First-principles data

- single layer of SnS-type GeS, biaxial strain of -1%, optimized from a polar starting geometry: LDA (remark: not checked against measurements) 2D membrane stress in the armchair (AC) direction (+ tensile, − compressive) -0.67 N/m, σ_2D along the zigzag direction (tensile > 0) -0.97 N/m
- single layer of SnS-type SnTe, biaxial strain of +4%, optimized from a polar starting geometry: PBEsol (remark: not checked against measurements) 2D membrane stress in the armchair (AC) direction (+ tensile, − compressive) 1.65 N/m, σ_2D along the zigzag direction (tensile > 0) 2.14 N/m